Within DFT-PBE, ordered Ge0.5Si0.5O2 (Cmmm) (+1% uniaxial strain along [010]) (remark: without LO-TO splitting) is found to have an ω_max(Γ) of 835 cm^-1.
cristobalite-type BPO4 (I-4) (+1.5% biaxial strain in the (001) plane) was studied in DFT (r2SCAN), where its total energy per atom referenced to zero strain equals 0.794 meV atom⁻¹ and its mean biaxial stress (tension positive) equals 1.343 GPa.